perovskite BaTiO3 with 1 Ti replaced by Zr in a supercell of 8 formula units, fully optimized at 0 GPa, space group R3m, pseudocubic axes chosen so that a ≤ b ≤ c by PBEsol on r²SCAN+rVV10 geometries (remark: not checked against measurements) => mean Born effective charge of Ba along a 2.79 e, mean Born effective charge of Ba along b 2.79 e, mean Born effective charge of Ba along c 2.79 e, mean Born effective charge of Ti along a 6.00 e, mean Born effective charge of Ti along b 6.00 e, mean Born effective charge of Ti along c 6.00 e
Mg_Ga–O_N pair at the 180° (10-10) domain wall in wurtzite GaN, m-plane IDB*, defect in the 0 charge state at (0.333, 0.667, 0) + (0.333, 0.667, -0.5), nonpolar parent setting, areal density 1/(99 Å²) by r²SCAN on r²SCAN+rVV10 geometries (remark: not checked against measurements) => binding energy to the wall (positive if they attract) -0.033 eV, size of its energy difference between the two domains 0.461 eV
subsurface N interstitial in Mo(110), least strongly bound atom of the N adlayer (10.7 nm⁻², 6 per cell), lowest-energy site at a depth of 2.15 to 4.3 Å, other adatoms remaining on the surface by r²SCAN+rVV10 on rescaled rev-vdW-DF2 geometries (remark: the same calculation in rev-vdW-DF2 missed its lab check on pure metals; a whole plane shifted sideways, so it may depend on the slab's size) => energy relative to N on the surface 0.56 eV
β-phase Si3N4 (0001) surface functionalized with NH2 at 6.0 groups/nm² and NH at 6.0 groups/nm², etch step (*N)2(*NH)Zr(NH2) + HCl(g) → (*N)2(*NH)ZrCl + NH3(g) (HCl replacing NH2; Zr in place of the reacting Si atom; the site also has a dative bond to *NH), periodic slab with a lateral area of 1.50 nm² by r²SCAN+rVV10 (remark: the saddle covers only a later part of the step; the saddle may be that of another motion) => change in the cell's outward dipole (at the transition state, from the surface before the step) -0.33 e Å